Calculated properties

Task: estimate the r2SCAN+rVV10 result for Ga2BaI6 (R3).
Answer: shear modulus 4 GPa and Young's modulus 11 GPa

Task: estimate the r2SCAN result for NiAs-type NiTe.
Answer: shear modulus 34 GPa and Young's modulus 85 GPa

Q: What does r2SCAN+rVV10 give for Ga2FeF9 (P-3m1)?
A: The shear modulus is 59 GPa and the Young's modulus is 153 GPa.

Q: What does r2SCAN give for Al2Gd3 (P42/mnm)?
A: The shear modulus is 39 GPa and the Young's modulus is 95 GPa.